## rhombohedral Li₃Pd₂Pt (R-3c)
r²SCAN results
ρ_calc: 8.71 g/cm^3
decomposition energy ΔEd (compound minus competing phases): 0 meV/atom
cohesive energy: 3.59 eV/atom
total DOS at the Fermi energy: 0.37 per eV per atom

## MnP-type VS
PBEsol results
ρ_calc: 5.30 g/cm^3
total DOS at the Fermi energy: 0.93 per eV per atom
measured: VS (phase not stated): density 4.89 g/cm³